First-principles data

Cs2CdAsH(010) surface in P2_1/m, 4.5 Å thick film; GGA-PBEsol; surface energy 0.26 J/m2
SrOs2O6(10-11) surface in P-31m, 13.6 Å thick film; r2SCAN+D3(BJ); surface energy 0.88 J/m2
full-Heusler HfNi2Sn in Fm-3m, (110) surface, 11.0 Å film; optB86b-vdW (remark: doubtful: it includes the strain energy of another functional's geometry); surface energy 1.80 J/m2
ordered Hf0.5Ti1.5Ga(110) surface in Pmc2_1, 9.5 Å thick film; GGA-PBEsol; surface energy 2.09 J/m2
GaAlSe3 in R3c, (11-20) surface, 12.9 Å film; GGA-PBEsol (remark: doubtful: the cells may differ in a second way, such as a distortion that only some of them made, so their differences needn't come from the stated change); surface energy 0.39 J/m2
Rb2PtTe2(100) surface in Immm, 8.0 Å thick film; GGA-PBEsol; surface energy 0.70 J/m2
ordered Hf0.8Ti0.2N(001) surface in I4/m, 4.5 Å thick film; r2SCAN+SOC (remark: doubtful: it includes the strain energy of another functional's geometry); surface energy 1.64 J/m2
AgIn(100) surface in P2_1/m, 6.5 Å thick film; HISS (remark: doubtful: it includes the strain energy of another functional's geometry); surface energy 0.59 J/m2